First-principles data

Ga dangling bond (backed by three N) with added O near the interface of SiO2 on the polar faces of GaN, 0.6 Å into the GaN from interface 1, the Ga face, (0001), of GaN against SiO2 | DFT-r2SCAN (remark: one site in one model; a metastable level in HSE06; a lower structure may be missing; the passivant also bonds to other atoms; the same calculation in HSE06 missed its lab check) | defect transition level (0/-1) above EV of GaN: 0.44 eV
amorphous SiO2 with 4.1 Si-CH3 per nm², band of the rock of CH3 bonded to Si (the lower in wavenumber of 2 such; 2 modes per cell), 1.5 nm² cell | DFT-PBEsol (remark: not checked against measurements; one small patch, and a learned potential made the glass) | out-of-plane IR intensity per cell: 0.5 km/mol
Si (silicon) (No. 227), ordered Ge-for-Si substitution (1 per 16 Si sites), neutral Si15Ge cell of symmetry F-43m, in tension along [111], other stresses relaxed | RPBE | σ_true (tension, ε = 15%): 17.4 GPa | σ_true (tension, ε = 17.5%): 17.8 GPa | σ_true (tension, ε = 20%): 17.6 GPa | σ_true (tension, ε = 22.5%): 16.5 GPa
bare α-Al2O3(0001), ordered monolayer of the alcohol C18H38O (R-OH → RO* + H*, R = octadecyl, H* on a surface anion), 3.41 molecules per nm², 2 per cell | optB88-vdW on rev-vdW-DF2 geometries (remark: this kind of calculation missed its lab check; such changes were mostly too negative) | work function shift ΔΦ on coating (vacuum-level step, excluding band bending): 0.26 eV
gaseous TaOI2, name: diiodooxotantalum | ωB97M-V//ωB97X-D3(BJ) (remark: not checked against measurements; a ground state's spin is unsure) | electron affinity E(optimized neutral) − E(optimized anion): 2.06 eV
the gas-phase ion-pair formation e⁻ + SiCl(NH3) → SiCl⁻ + NH3⁺ + e⁻ | B2GP-PLYP-D3(BJ)//ωB97X-D3(BJ) (remark: not checked against measurements) | Eth (thermochemical, 0 K): 9.73 eV
CF₂O* dissociation to CFO* + F* at the (111) surface of iridium | RPBE//rev-vdW-DF2 (remark: not checked against measurements) | surface reaction energy ΔE, each adsorbate in its own cell: -0.70 eV
vacancy-compensated, anion-doped Pca2₁ ZrO₂ with N on 3.12% of anion sites and 1.56% of O sites empty, (001) film at +2% biaxial strain, Zr32O61N2 cell, single domain, axis 1 the long one and 3 along the polarization as counted from fluorite | DFT-r2SCAN (remark: not checked against measurements) | piezoelectric modulus e33: -1.77 C/m² | piezoelectric modulus e31: -3.01 C/m² | piezoelectric modulus e32: -2.00 C/m² | piezoelectric modulus e15: -0.55 C/m² | piezoelectric modulus e24: 0.53 C/m²